crystal & symmetry & theory & net moment [μB per atom] \\
\hline
ThY$_3$SbO$_5$ & No. 44 & r2SCAN & 0.00 \\